DFT results

Zr2Rh2BiSb in P-4m2 was studied in B1WC (remark: doubtful: it includes the strain energy of another functional's geometry), where its excess enthalpy over a mechanical mixture of F-43m ZrRhSb and F-43m ZrRhBi equals 2.077 meV/atom.